Computed values

Crystal & System & Functional & Remark & log10 of the forward rate constant in site⁻¹ s⁻¹ at 200 °C and unit coverages & log10 of the forward rate constant in site⁻¹ s⁻¹ at 300 °C and unit coverages & log10 of the forward rate constant in site⁻¹ s⁻¹ at 400 °C and unit coverages & lg(k_rev/s⁻¹) at 300 °C, site-normalised, unit coverages \\
\hline
reaction MoO2(acac)2* + O* → MoO2(CH3C(O)CHC(CH2)O)(acac)* + OH* on Mo(111) & acac: acetylacetonate & harmonic transition-state theory on optB88-vdW//rev-vdW-DF2 & the same calculation in rev-vdW-DF2 missed its lab check on barriers & 5.8 & 7.0 & 7.9 & 1.6 \\
reaction Ru(tmm)* + O* → Ru(CH2C(CH)CH2)* + OH* on Ru(10-11) & tmm: trimethylenemethane & harmonic transition-state theory on r2SCAN+rVV10//rev-vdW-DF2 & the same calculation in rev-vdW-DF2 missed its lab check on barriers & -1.0 & 1.4 & 3.2 & 3.8 \\